Compound; Space group; System; Method; Remark; Result
ordered Hf0.5Zr0.5O2; Pc, #7; defect pair of Si substituting for Hf and Al substituting for Hf (Si_{Hf}–Al_{Hf}), polar orthorhombic phase, Hf and Zr in alternate (001) planes, charge 0, spin 1/2, about C1 symmetry, nucleus: Hf with 7 O at 2.05 to 2.37 Å, 3.6 Å from the atom with the most spin; DD-PBE0 on HSE06 geometries; "a lower, rearranged state exists; the isotropic part lacks core polarization"; "¹⁷⁷Hf isotropic hyperfine parameter a_iso -7.22 MHz; dipolar ¹⁷⁷Hf hyperfine coupling constant T (A∥ = a_iso + 2T) 0.74 MHz"
Zr diffusion along the Σ7 (21-30)[0001] symmetric tilt grain boundary in hcp Ru; -; -; r2SCAN meta-GGA; this method missed its lab check; "Q along [0001] (formation + migration) 3.88 eV; Q along [4-510] (formation + migration) 5.07 eV"